Compound; System; Functional; Remark; Result
clean Cu(111) single-crystal surface; ordered monolayer of the thiol C8H18S (R-SH → RS* + ½ H2, R = octyl), 5.21 molecules per square nanometre, with 2 in the computational cell; r²SCAN+rVV10 on rev-vdW-DF2 geometries; "not checked against measurements; without the metal adatoms that real thiolates bind"; reaction energy per molecule (from the uncoated surface and the gas, negative if favourable) -1.92 eV
the gas-phase dissociative electron attachment e⁻ + RhCl(OH) → RhCl + OH⁻; -; PBE0-D3(BJ)//ωB97X-D3(BJ); not checked against measurements; thermochemical threshold energy at 0 K 1.40 eV
amorphous SiO2 with 4.1 OH per nm²; "etch step (*O)2SiF2 + FNO(g) → (*O)SiF3 + *ONO (FNO breaking the Si-O back bond; once the site has reacted with 1 HF), at the Si that starts bonded to F at 1.57, F at 1.58, O at 1.60 and O at 1.61 Å, whose 1.61 Å bond breaks, 1.45 nm² cell"; r²SCAN+rVV10; "not checked against measurements; one patch of a glass that a learned potential made; one site of one small amorphous model; the surface is metastable, as it has a lower form"; "adsorption energy before reaction (negative if bound) -0.52 eV; reaction energy (from the separated reactants to the product) -0.48 eV; reaction energy (from the separated reactants to the product, at the best site found) -0.58 eV"
electron-induced loss of a singly charged bromine cation from gas-phase TiOBr leaving neutral TiO and 2 free electrons; -; r²SCAN-D4//ωB97X-D3(BJ); not checked against measurements; thermochemical threshold energy at 0 K 15.77 eV
thermal ALD of Al3Ti on Al-terminated Al3Ti(110) from Ti(N(CH3)2)2Cl2, then Al(C2H5)3; doses: 10 Pa for 2 s then 100 Pa for 10 s, with 5 s purges; a mean-field microkinetic model on optB88-vdW//rev-vdW-DF2 (worse than guessing on published processes); "this model missed its lab check; growth from the precursor alone may be false; the model has no sink for the precursor's carbon, so any that stays limits growth; saturation is unsure, as dense layers rebuild the surface; no growth of Al3Ti, with solid TiC favoured; that may be false, as this functional puts deposition too far uphill; not yet steady"; "net Al growth per cycle (200 °C) -0.031 atoms/nm²; net Ti growth per cycle (200 °C) 0.00 atoms/nm²; net Al growth per cycle (300 °C) 0.019 atoms/nm²; net Ti growth per cycle (300 °C) 0.00 atoms/nm²"
N-for-O substitution in amorphous In-Zn oxide with 5 In to every 1 Zn; on a threefold-coordinated O site with In neighbors at 2.09, 2.14 and 2.19 Å in the pristine host; HSE; "a learned potential made the glass; not checked against measurements, and a related check on crystals missed; a single hole may be bound too weakly; one site in one model"; "transition level below conduction band (+1/0) -0.35 eV; transition level below conduction band (0/-1) 0.01 eV; transition level above valence band (+1/0) 2.19 eV; transition level above valence band (0/-1) 1.84 eV"
polar orthorhombic (Pca21) Hf0.5Zr0.5O2 with Ca on 3.12% of the cation sites, compensating vacancies on 1.56% of the O sites and uncompensated vacancies on 3.12% of the O sites; stress-free, one quasi-random Zr16Hf15CaO61 cell; r²SCAN; not checked against measurements; "lattice constant a 5.243 Å; lattice constant b 5.056 Å; lattice constant c 5.091 Å"
Mo((CH3)3CN)(N(CH3)2) adsorbed on Si-terminated Mo3Si(110); -; optB88-vdW//rev-vdW-DF2; the same calculation in rev-vdW-DF2 missed its lab check; formation energy (against Mo(s), CH4(g), NH3(g) and H2(g)) 3.02 eV